DFT results

AlN, Ga_Al–Nᵢ complex, charge +2, spin 1/2, about C1 symmetry, nucleus: N with 1 N at 1.18 Å and 1 Al at 1.94 Å, part of the defect and with the most spin
functional: HSE06 hybrid DFT
¹⁴N A-tensor eigenvalue of smallest magnitude: -11.1 MHz
intermediate-magnitude principal value of the ¹⁴N hyperfine tensor: -14.2 MHz
¹⁴N HFC tensor principal value of greatest magnitude: 85.1 MHz
core contribution to A_iso(¹⁴N): -33.0 MHz